Simulation summary

compound & space group & case & method & remark & result \\
\hline
Ti5Si3 & P63/mcm & randomly placed Si vacancies, 6.2 per 100 lattice sites, or 17% of the Si sites & GGA-PBEsol & - & theoretical density 4.38 g/cm^3; volume change relative to the perfect crystal with the same number of lattice sites (uncertainty at least 0.5 percentage points) -2.7 % \\
α-Al$_2$O$_3$ (0001), clean surface & - & ligand transfer O* + CCl4 → O-CCl3* + Cl*, which hands Cl to a top Al atom (originally bonded to 3 O), 1.37 nm² cell & r²SCAN+rVV10 & not checked against measurements; other bonds change too & reaction energy referenced to the separated reactants -2.91 eV \\
decomposition of chemisorbed or physisorbed CH$_3$CH(CH$_3$)NCHCHNC(CH$_3$)CH$_3$ to surface-bound CH$_3$CH(CH$_3$)NCHCHNC(CH$_2$)CH$_3$ and H on Al/Co-terminated CoAl(110) & - & - & rev-vdW-DF2 & not checked against measurements & reaction energy at infinite separation of the adsorbed species -0.70 eV \\
amorphous In$_2$O$_3$ & - & In atom (bonded to 6 O at 2.19 to 2.26 Å), defect-free, quenched sample 3 & HSE06 on r²SCAN geometries & such values missed their lab check, which had only other elements; a learned potential made the glass & quadrupole coupling constant C_Q of ¹¹⁵In -90 MHz \\
diamond cubic Si & Fd-3m & interstitial vanadium (V, which isn't a vacancy), net spin 4 μB at charge +1 and 5 μB at charge 0 & r2SCAN meta-GGA & the spin is unsure; this level is far from its measurements & generalised configuration coordinate offset ΔQ between the +1 and 0 charge states 0.44 amu^½ Å; largest atomic displacement between the +1 and 0 charge states 0.03 Å \\
bare Mo(110) surface & - & reaction SiH2(NEt2)2 → C8H21N2Si* + H* (by C-H scission; SiH2(NEt2)2 = bis(diethylamino)silane) at a full inhibitor layer of butanethiol (bound by BuSH → C4H9S* + ½ H2; 5.9 per nm²), less one molecule per cell,, 1.54 nm² cell & rev-vdW-DF2//r²SCAN+rVV10 & not checked against measurements & ΔE, separated reactants → adsorbed products 0.35 eV \\
Co (cobalt) & No. 194 & randomly placed interstitial C atoms, 3.1 per 100 lattice sites, begun with parallel moments, atoms at rest, averaged over directions & r²SCAN + Kubo-Greenwood on PBEsol geometries & not checked against measurements; functionals differ widely on it; this functional tends to overestimate metals' moments & ρ$_0$↑ (↑ = spin parallel to the starting moments) 35 μΩ·cm; spin-down residual resistivity (spin antiparallel to the initial moments) 49 μΩ·cm \\
single Ni adatom on suspended graphene containing a triple vacancy & - & where it lands & r²SCAN+rVV10 & this method missed its lab check & out-of-plane distance from the center plane of the sheet 0.00 Å \\
gas-phase reaction W(NMe2)5 → WH(NMe2)4 + MeN=CH2 & - & - & transition-state theory on r²SCAN-D4//PBE0-D3(BJ) & not checked against measurements; the saddle lies below the separated products & log10 of the HPL rate constant k∞ in s⁻¹ at 200 °C -0.4; log10 of the HPL rate constant k∞ in s⁻¹ at 300 °C 2.1; log10 of the HPL rate constant k∞ in s⁻¹ at 400 °C 3.8 \\
CoSi$_2$ (cobalt disilicide) & - & A step (close-packed, with a square microfacet) on the (111) surface, fluorite structure, unreconstructed, terrace ending in a whole Si-Co-Si layer, one layer high, from the vicinal (223) surface with terraces 15.2 Å wide, lowest-energy edge termination in PBEsol at midway chemical potentials, whose least coordinated atom is Si with 5 neighbours, with 1 more Si atom per period than the crystal and its terraces would have & GGA-PBEsol & the same calculation in r2SCAN+rVV10 missed its lab check & ledge energy per edge period with μ at the mean of its pure-element bounds 835 meV; step energy per unit length at chemical potentials midway between the pure-element limits 222.4 meV/Å; formation energy per step period at the chemical potential of elemental cobalt 1273 meV; formation energy per step period at the chemical potential of elemental silicon 398 meV \\
missing oxygen atom in an amorphous InGaZnO$_4$ network quenched at 3 K/ps & - & mean over 4 sites with 1 In + 1 Ga + 1 Zn around the O site, Fermi level at the conduction band minimum, against ½O2 & HSE06 hybrid DFT & a learned potential made the glass; not checked against measurements; some of its traps are shallow in r2SCAN, and may ionise in a larger cell & E$_{form}$, charge state 0 3.44 eV \\
clean GaN(0001)-2×2 with Ga adatoms & - & band of the O-H stretch of OH bonded to Ga (one mode per cell) at the reacting site after the step H2O(g) → OH* + H* (at an adatom and the nearest rest atom (bare Ga and bare Ga)), 1.0 nm² cell & r²SCAN+rVV10 & not checked against measurements; the product may have lower forms & infrared band strength per cell for out-of-plane polarisation 0.7 km/mol \\
amorphous SiBCN (hydrogen content 8 at.%, cell composition Si$_{28}$B$_{24}$N$_{54}$C$_8$H$_{10}$) & - & one HF molecule & transition-state theory on r²SCAN on r²SCAN+rVV10 geometries & not checked against measurements; the glass is a bond-switching model; may hold only below about 10^-2 Pa; for the intact gas, which may also react with the glass; may be too low, as a cell with no path isn't counted; uncertain by an order of magnitude or more; a real film may be far more permeable; in some cells the gas reacts beyond the saddle & common logarithm of the infinite-dilution permeability in mol m⁻¹ s⁻¹ Pa⁻¹ at T = 25 °C (median of 3 supercells) -16.0 \\
Cu & Fm-3m & La on Cu's site & r2SCAN meta-GGA & - & ΔV$_{rel}$, 216-site supercell 23.4 Å^3; shortest defect–Cu distance 2.73 Å; Bader charge on the La point-defect atom 1.11 e \\
amorphous 1:1:2 indium-gallium-zinc oxide & - & Zn atom (bonded to 4 O at 1.86 to 2.06 Å), defect-free, quenched sample 6 & LAK on r²SCAN geometries & such values missed their lab check; a learned potential made the glass & ⁶⁷Zn C_Q -26.9 MHz \\
rearranged form of bare β-Si3N4(0001) & - & recoil ejection of N from the surface, kick along the outward normal to the N atom, which has 2 N-Si bonds to the surface and is outermost, 1.50 nm² cell at 0 K & PBEsol on r²SCAN geometries & not checked against measurements & energy required to fully detach neutral N without re-optimisation of any atomic positions 8.00 eV \\